Computed values

With r2SCAN, we obtain for Zr6CuTe2 [P-62m] an energy of formation of -0.6 eV per atom.
Calculations on Na<sub>2</sub>(NO<sub>3</sub>)Cl [Pnma] with r²SCAN+rVV10 yield an energy of formation of -1.3 eV per atom.